First-principles data

bare Ru(0001), RuO4 adsorbed on a full inhibitor layer of ethanethiol (bound by EtSH → C2H5S* + ½ H2; 6.3 per nm²), less one molecule per cell,, 1.57 nm² cell, gas at 10 Pa by transition-state theory on rev-vdW-DF2//r2SCAN+rVV10 (remark: not checked against measurements; its electronic state is in doubt; the inhibitors move aside, over an unknown barrier; with estimated vibrations) -> log10 of the equilibrium site occupancy (fraction of sites) by the intact molecule at 250 °C, neglecting reactions 0.0
pristine W(110), tetrakis(dimethylamido)zirconium adsorbed, 1.13 nm² periodic slab, gas held at 10 Pa by transition-state theory on r2SCAN+rVV10 -> log10 of the equilibrium site occupancy (fraction of sites) by the intact molecule at 250 °C, neglecting reactions 0.0
amorphous SiO2 with 4.1 OH per nm², MoCl5 adsorbed on a full inhibitor layer of dichlorodimethylsilane (bound by SiMe2Cl2 + H* → SiC2H6Cl* + HCl; 2.8 per nm²), less one molecule per cell,, 1.45 nm² cell, gas at 10 Pa by transition-state theory on HSE06-D3(BJ)//r2SCAN+rVV10 (remark: not checked against measurements; one patch of a glass that a learned potential made; the slab has a lower form; with estimated vibrations) -> log10 of the equilibrium site occupancy (fraction of sites) by the intact molecule at 400 °C, neglecting reactions -7.2
pristine Cu(111), (cyclopentadienyl)tris(dimethylamido)hafnium adsorbed on a full inhibitor layer of butanethiol (bound by BuSH → C4H9S* + ½ H2; 6.1 per nm²), 1.48 nm² periodic slab, gas held at 10 Pa by transition-state theory on rev-vdW-DF2//r2SCAN+rVV10 (remark: not checked against measurements; with estimated vibrations) -> log10 of the equilibrium site occupancy (fraction of sites) by the intact molecule at 250 °C, neglecting reactions -11.7